{"compound": "Sc2Rh4ZnAl", "space_group": "P4/mmm, #123", "method": "DFT-HSE06", "mean density of states in a window of roughly ±0.2 eV centred on E_F [states/eV per atom]": 0.251}
{"compound": "BaAgAl6", "space_group": "P4/mmm, #123", "method": "PBEsol+D3", "mean density of states in a window of roughly ±0.2 eV centred on E_F [states/eV per atom]": 0.293}
{"compound": "tetragonal rutile VO2", "system": "uniaxially strained by +1.5% along [110]", "method": "PBEsol+U", "mean density of states in a window of roughly ±0.2 eV centred on E_F [states/eV per atom]": 0.530, "spin polarisation of the electronic states near the Fermi level [%]": 100, "largest on-site spin moment [μB]": 1.200}
{"compound": "Co3Ni5", "space_group": "P4/mmm", "method": "PBEsol+SOC", "mean density of states in a window of roughly ±0.2 eV centred on E_F [states/eV per atom]": 1.035, "largest on-site spin moment [μB]": 1.680, "maximum absolute site-resolved orbital moment m_orb [μB]": 0.076}
{"compound": "L12 Pt3Ag", "space_group": "Pm-3m", "system": "+1% uniaxial strain along [110], other dimensions held", "method": "WC", "remark": "doubtful", "mean density of states in a window of roughly ±0.2 eV centred on E_F [states/eV per atom]": 0.959}
{"compound": "NiAg2CuAl4", "space_group": "P3m1, #156", "method": "DFT-r2SCAN", "mean density of states in a window of roughly ±0.2 eV centred on E_F [states/eV per atom]": 0.193}
{"compound": "Ta3Pd", "space_group": "Cmmm, #65", "system": "under 4 GPa pressure", "method": "DFT (LDA)", "mean density of states in a window of roughly ±0.2 eV centred on E_F [states/eV per atom]": 0.919, "average band velocity magnitude at E_F [10⁵ m/s]": 4.180}
{"compound": "Ag4Au5Pd", "space_group": "P2/m, #10", "method": "HSEsol", "mean density of states in a window of roughly ±0.2 eV centred on E_F [states/eV per atom]": 0.225}
{"compound": "IrCoAl2", "space_group": "P4/mmm, #123", "system": "in the unit cell of IrCoGa2", "method": "DFT-PBEsol", "mean density of states in a window of roughly ±0.2 eV centred on E_F [states/eV per atom]": 0.332, "average band velocity magnitude at E_F [10⁵ m/s]": 3.779, "spin polarisation of the electronic states near the Fermi level [%]": 14.46, "largest on-site spin moment [μB]": 0.252}
{"compound": "Pt2In3", "space_group": "P-3m1, #164", "system": "-3% strain along the [11-20] axis, no transverse cell relaxation", "method": "vdW-DF", "mean density of states in a window of roughly ±0.2 eV centred on E_F [states/eV per atom]": 0.245}
{"compound": "Ta2Al3", "space_group": "Cmcm, #63", "system": "under 5 GPa pressure", "method": "DFT (LDA)", "mean density of states in a window of roughly ±0.2 eV centred on E_F [states/eV per atom]": 0.565}
{"compound": "ScTiRu", "space_group": "P-62m, #189", "method": "DFT-r2SCAN", "mean density of states in a window of roughly ±0.2 eV centred on E_F [states/eV per atom]": 1.117}
{"compound": "MgZnLa2Sn2", "space_group": "Immm, #71", "method": "DFT-HSE06", "mean density of states in a window of roughly ±0.2 eV centred on E_F [states/eV per atom]": 0.376, "G_VRH [GPa]": 36.91, "polycrystalline Young's modulus (Hill) [GPa]": 90.73, "Poisson's ratio ν_H in the Hill approximation": 0.229, "longitudinal wave speed c_L in a polycrystal [km/s]": 4.161, "transverse elastic wave velocity in the polycrystal [km/s]": 2.466}
{"compound": "MgNiGa", "space_group": "I4mm, #107", "system": "in the unit cell of MgPdGa", "method": "MS0", "mean density of states in a window of roughly ±0.2 eV centred on E_F [states/eV per atom]": 0.424, "average band velocity magnitude at E_F [10⁵ m/s]": 6.295}
{"compound": "Ni2ZrTi", "space_group": "C2/m", "system": "at 7.5 GPa", "method": "DFT (LDA)", "mean density of states in a window of roughly ±0.2 eV centred on E_F [states/eV per atom]": 0.645}
{"compound": "LaAu2Li2", "space_group": "I4/mmm, #139", "system": "(001)-plane biaxial strain: +1.6%, cell clamped out of plane", "method": "AM05", "mean density of states in a window of roughly ±0.2 eV centred on E_F [states/eV per atom]": 0.476, "strain-induced change in total energy [meV per atom]": 4.573, "average in-plane stress (tensile positive) [GPa]": 2.159}
{"compound": "CdCoO2", "space_group": "P4/nmm, #129", "method": "SOGGA", "remark": "not the ground state", "mean density of states in a window of roughly ±0.2 eV centred on E_F [states/eV per atom]": 0.771, "spin polarisation of the electronic states near the Fermi level [%]": -94.24, "largest on-site spin moment [μB]": 2.589}
{"compound": "ZrSc2Pt3Zn3", "space_group": "Amm2, #38", "method": "DFT-r2SCAN", "mean density of states in a window of roughly ±0.2 eV centred on E_F [states/eV per atom]": 0.716}
{"compound": "In2AlAs2Sb", "space_group": "P-3m1, #164", "system": "(0001)-plane biaxial strain: -1.5%, cell clamped out of plane", "method": "DFT-r2SCAN", "mean density of states in a window of roughly ±0.2 eV centred on E_F [states/eV per atom]": 0.390, "strain-induced change in total energy [meV per atom]": 5.266, "average in-plane stress (tensile positive) [GPa]": -2.548}
{"compound": "Sc2SbSe", "space_group": "Pmmn, #59", "method": "optB88-vdW", "mean density of states in a window of roughly ±0.2 eV centred on E_F [states/eV per atom]": 0.495}
{"compound": "In2PSb", "space_group": "P-4m2, #115", "system": "under 3 GPa pressure", "method": "DFT-r2SCAN", "mean density of states in a window of roughly ±0.2 eV centred on E_F [states/eV per atom]": 0.359, "average band velocity magnitude at E_F [10⁵ m/s]": 10.52}
{"compound": "V2CAs2", "space_group": "R-3m, #166", "method": "rev-vdW-DF2", "remark": "doubtful: the average over energy may be far from the value at the Fermi level itself, and can even change the other way", "mean density of states in a window of roughly ±0.2 eV centred on E_F [states/eV per atom]": 0.722}
{"compound": "TaRu2Al5", "space_group": "I4/mmm, #139", "system": "under 6 GPa pressure", "method": "vdW-DF3-opt1", "mean density of states in a window of roughly ±0.2 eV centred on E_F [states/eV per atom]": 0.629}
{"compound": "Pt2PdSe6", "space_group": "P-31m, #162", "system": "shear strain of +2.25% between the [11-20] and [1-100] directions", "method": "r2SCAN+D3(BJ)", "mean density of states in a window of roughly ±0.2 eV centred on E_F [states/eV per atom]": 0.238, "strain-induced change in total energy [meV per atom]": 1.866, "σ_shear [GPa]": 1.300}
{"compound": "TiTe3", "space_group": "P4/mmm, #123", "system": "(110)-plane biaxial strain: -2%", "method": "PBEsol+SOC", "mean density of states in a window of roughly ±0.2 eV centred on E_F [states/eV per atom]": 1.063, "largest on-site spin moment [μB]": 1.486, "maximum absolute site-resolved orbital moment m_orb [μB]": 0.004}
{"compound": "Ta2Te3", "space_group": "C2/m", "system": "-1% biaxial strain in the (001) plane", "method": "rev-vdW-DF2", "mean density of states in a window of roughly ±0.2 eV centred on E_F [states/eV per atom]": 0.482, "strain-induced change in total energy [meV per atom]": 1.626, "average in-plane stress (tensile positive) [GPa]": -0.975}
{"compound": "Ir2B3", "space_group": "P63/mmc, #194", "system": "in the unit cell of Co2B3", "method": "DFT-HSE06", "mean density of states in a window of roughly ±0.2 eV centred on E_F [states/eV per atom]": 0.196}
{"compound": "MgIrRhAl", "space_group": "F-43m", "system": "+3% biaxial strain in the (001) plane", "method": "SOGGA", "mean density of states in a window of roughly ±0.2 eV centred on E_F [states/eV per atom]": 0.294, "average band velocity magnitude at E_F [10⁵ m/s]": 8.439, "strain-induced change in total energy [meV per atom]": 25.55, "average in-plane stress (tensile positive) [GPa]": 9.708}
{"compound": "TiRu2Ni", "space_group": "P4/mmm, #123", "method": "WC", "mean density of states in a window of roughly ±0.2 eV centred on E_F [states/eV per atom]": 0.995, "average band velocity magnitude at E_F [10⁵ m/s]": 3.904}
{"compound": "IrCo2Cu2Al", "space_group": "Imm2, #44", "method": "rMS-RPBEl", "mean density of states in a window of roughly ±0.2 eV centred on E_F [states/eV per atom]": 0.771, "spin polarisation of the electronic states near the Fermi level [%]": -41.56, "largest on-site spin moment [μB]": 1.729}
{"compound": "PtCuF4", "space_group": "Immm, #71", "method": "DFT-PBEsol", "mean density of states in a window of roughly ±0.2 eV centred on E_F [states/eV per atom]": 0.529, "spin polarisation of the electronic states near the Fermi level [%]": -65.29, "largest on-site spin moment [μB]": 0.411}
{"compound": "Fe3NiN4", "space_group": "P-43m", "method": "AM05", "mean density of states in a window of roughly ±0.2 eV centred on E_F [states/eV per atom]": 0.593}